Simulation summary

Within optB88-vdW//rev-vdW-DF2, the (10-12) surface of Ni2Al3 [P-3m1, No. 164] (outer planes as cut: AlNi/Al/AlNi/AlNi at depths of 0.0/0.7/1.5/2.0 Å, axes: 4.0 × 4.0 × 4.9 Å) (remark: not checked against measurements) is found to have a specific surface energy of 2.20 J m⁻². Within PBEsol ΔSCF on r2SCAN+rVV10 geometries, an O atom (in CO2; bonded to C, and to Si of the surface) of reacted CO2 (turned into CH2NO2 (with NH2 from the slab, on Si)) on a-Si3N4 with 4.3 NH2/nm² and 4.3 NH/nm² (adsorption density 0.86 nm⁻²) (remark: not checked against measurements; one small patch, and a learned potential made the glass; the surface is metastable, as it has a lower form; other products may be lower) is found to have a chemical shift ΔEb of the oxygen 1s binding energy relative to oxygen bonded to carbon in CO2 vapour of -4.40 eV. the aqueous conversion of [Hf(C6H5O2)(OH)(H2O)5]²⁺ (dodecahedral, singlet, ligand bound by 1 phenolic O and 1 phenolic OH, protonated at coordinated phenolic O) to [Hf(C6H4O2)(H2O)6]²⁺ (dodecahedral, singlet, ligand bound by 2 phenolic O) (balanced by liquid water; ligand, in any protonation state: catecholate) was studied in ωB97M-V/SMD//B3LYP-D4 with 12 explicit outer waters and a learned potential's vibrations (remark: not checked against measurements; unsure by about 10 kJ/mol), where its ΔG°(25 °C) equals 10.0 kJ/mol. Within B2GP-PLYP-D3(BJ)//ωB97X-D3(BJ), the gas-phase dissociative ionization e⁻ + VO(OMe) → VO⁺ + OCH3 + 2 e⁻ (remark: not checked against measurements) is found to have a minimum energy thermochemically required for the reaction at 0 K of 11.22 eV. Within r2SCAN, interstitially incorporated Ag in amorphous As2Se3 (cell average, taking the minimum-energy configuration from each cell) (remark: not checked against measurements; a learned potential made the glass; the guest binds to a flaw of the glass in some cells) is found to have a transition level ε(-/+) measured from the VBM of 0.70 eV. an isolated neutral Li–Be atom pair (lowest electronic state found, relative to the separated-atom limit) was studied in scalar-relativistic ωB97M-V (remark: not checked against measurements), where its interaction energy at a separation of 0.05 Å equals 2666.9 eV, its interaction energy at a separation of 0.07 Å equals 1733.5 eV, its interaction energy at a separation of 0.1 Å equals 1069.2 eV, its interaction energy at a separation of 0.125 Å equals 778.3 eV, its interaction energy at a separation of 0.15 Å equals 595.2 eV and its interaction energy at a separation of 0.2 Å equals 381.2 eV. Within RPBE//r2SCAN+rVV10, the removal of one surface atom as ZnCl2(g) on initially pristine wurtzite ZnO(10-10) with HCl adsorbed at 1.5 nm⁻² (1.34 nm² supercell) (remark: not checked against measurements; an upper bound) is found to have an E_removal (easiest site found, any ligands from the surface) of 2.01 eV. An O atom (bonded to 3 In; to 3 In and 1 Zn without the defect; 2.48 Å from the defect) at an O vacancy (charge +2; the missing O was bonded to 2 In and 1 Zn; nearest metals In at 2.2 Å, Zn at 2.3 Å, In at 2.4 Å, Ga at 3.2 Å and In at 3.5 Å) in low-density a-InGaZnO4 (ρ = 4.75 g/cm³) was studied in LAK on r2SCAN geometries (remark: such values missed their lab check; a learned potential made the glass; includes a lasting rearrangement of the glass), where its C_Q (e²qQ/h) of ¹⁷O equals 3.57 MHz. wurtzite Al0.83Sc0.17N with In on 2.08% of the cation sites (stress-free, one quasi-random Al39Sc8InN48 cell) was studied in r2SCAN+rVV10, where its mean BEC of Al perpendicular to c equals 2.58 e, its mean Z*∥(Al), parallel to c equals 2.73 e, its mean BEC of In perpendicular to c equals 2.62 e, its mean Z*∥(In), parallel to c equals 2.73 e, its mean BEC of Sc perpendicular to c equals 2.97 e and its mean Z*∥(Sc), parallel to c equals 3.19 e. Within r2SCAN+rVV10, the etch step *Al + *H → AlH(g) (the Al is an adatom, and takes H from the terrace) on Al(111) whose terrace holds 0.9 H atoms per nm² (1.10 nm² supercell) (remark: not checked against measurements) is found to have a reaction energy to the separated products of 1.92 eV, a surface reaction energy before product desorption of -0.33 eV and a product desorption energy of 2.25 eV. Within ωB97M-V//ωB97X-D3(BJ), gaseous OsMe3⁻ (singlet, anion of: trimethylosmium) is found to have an electronic energy difference (triplet minus singlet) of 0.17 eV. Pca2_1 ZrO2:(La,Si) with 6.25% La and 3.12% Si on the cation sublattice and 1.56% charge-compensating V_O on the O sublattice (mechanically free, single Zr29La2SiO63 SQS, monodomain, long axis as 1, polarization as 3, sign of P taken from the fluorite reference) was studied in r2SCAN+rVV10, where its clamped-ion contribution to the piezoelectric constant e33 equals 0.55 C m⁻², its internal-strain contribution to the piezoelectric constant e33 equals -2.04 C m⁻² and its C33 (clamped-ion) equals 420 GPa.